formula & symmetry & case & functional & remark & result \\
\hline
Fe4IrAl5 & - & (110) film, about 8 Å thick, with Ga for the outermost Al & DFT (r2SCAN) & - & total magnetic moment per atom 1.01 μ_B/atom \\
V$_{2}$AuS$_{4}$ & Imm2 & - & PBEsol+DMFT & - & largest paramagnetic-state d-shell local moment at long times 0.478 μB; largest instantaneous d-shell magnetic moment 1.847 μB; quasiparticle mass enhancement 1.526 \\
Nb$_{6}$Ta$_{5}$Ti & Immm & - & MACE-MPA-0 (machine-learned potential) & - & volume per atom 18.2 Å^3/atom \\
ordered Mg$_{0.5}$Zn$_{0.5}$Ag & Fm$\bar{3}$m & Cd$_\text{Mg}$, 1 in 8 & DFT-LDA & doubtful: it includes the strain energy of another functional's geometry & substitution energy 0.66 eV \\
InGa$_{2}$AlO$_{6}$(11$\bar{2}$0) & R$\bar{3}$ & 5.2 Å film & r²SCAN+D4 & - & γ$_{surf}$ 1.50 J/m² \\
CsCl-type CaPd & Pm-3m & (110) surface, 9.8 Å film & HISS & - & N(E) within ~0.2 eV of E$_{F}$ 0.359 states/eV per atom \\
VIrCoAl & F$\bar{4}$3m & - & hybrid DFT (HSE06) & doubtful & calculated bandgap 0.38 eV \\
VPd$_{5}$(010) & Cmmm & 17.1 Å film & DFT (r2SCAN) & - & mean nearest-neighbour distance 2.690 Å; z$_{max}$ − z$_{min}$ of the slab's atomic positions 15.37 Å; smallest interatomic separation 2.659 Å \\